* bilayer of α-In2Se3-type Ga2Te3 (fourfold side up) on α-In2Se3-type Ga2Te3 (fourfold side down) in AbBcA CaBbC stacking, stacking sequence read from the bottom up, capital letters denote anions: optB86b-vdW (remark: not checked against measurements; rough, as the gap is nearly or fully closed; a layer's own planes slip at some shifts, so it may keep its form only by symmetry) interlayer shear phonon frequency with the layers treated as rigid 12.3 cm^-1, wavenumber of the rigid-layer breathing mode 21.7 cm^-1
* bilayer of H-WSTe (S-W-Te from the bottom) on H-WSTe (Te-W-S from the bottom) in AbA CbC stacking, stacking sequence read from the bottom up, capital letters denote anions: optB86b-vdW (remark: not checked against measurements) interlayer shear phonon frequency with the layers treated as rigid 15.1 cm^-1, wavenumber of the rigid-layer breathing mode 24.4 cm^-1